Computed values

r²SCAN+rVV10//rev-vdW-DF2 run on Mo(CH3NCH2)* on Si-terminated Mo3Si(110) (remark: the same calculation in rev-vdW-DF2 missed its lab check) finished: energy of formation from Mo(s), CH4(g), NH3(g) and H2(g) = 2.50 eV
rev-vdW-DF2 run on CH3CH2CH2_ads on platinum (111) (remark: this method missed its lab check) finished: formation energy referenced to gas-phase CH4 and H2 = 1.24 eV
r²SCAN+rVV10//rev-vdW-DF2 run on Al(Me-amd)(C2H5) adsorbed on Al-terminated RuAl(100), Me-amd: N,N'-dimethylacetamidinate (remark: the same calculation in rev-vdW-DF2 missed its lab check) finished: energy of formation from Al(s), CH4(g), NH3(g) and H2(g) = 4.44 eV
optB88-vdW//rev-vdW-DF2 run on NH2N adsorbed on Rh(111) (remark: the same calculation in rev-vdW-DF2 missed its lab check) finished: formation energy referenced to gas-phase NH3 and H2 = 0.93 eV
rev-vdW-DF2 run on Al(N(CH3)3) adsorbed on W(110) (remark: this method missed its lab check) finished: energy of formation from Al(s), CH4(g), NH3(g) and H2(g) = 0.48 eV
RPBE//rev-vdW-DF2 run on CoCp adsorbed on Al/Co-terminated CoAl(110) (remark: the same calculation in rev-vdW-DF2 missed its lab check; may include the slab's own magnetism) finished: formation energy E_f with respect to solid cobalt and gaseous CH4 and H2 = 5.98 eV
optB88-vdW//rev-vdW-DF2 run on IrF2_ads on iridium (111) (remark: the same calculation in rev-vdW-DF2 missed its lab check) finished: formation energy E_f with respect to solid iridium and gaseous HF and H2 = 1.08 eV
RPBE//rev-vdW-DF2 run on SiN* on Al-terminated Al3Ti(110) (remark: the same calculation in rev-vdW-DF2 missed its lab check) finished: reaction energy to form it from the gases NH3, SiH4 and H2 = -0.10 eV